DFT-LDA gives In3Ga2Al3N8 [Pm] (remark: doubtful: it includes the strain energy of another functional's geometry) an enthalpy of formation of -0.87 eV per atom.
PET-OMat-S (machine-learned potential) predicts that AuAgIn2Sn6 [C2] has an enthalpy of formation of -0.05 eV per atom.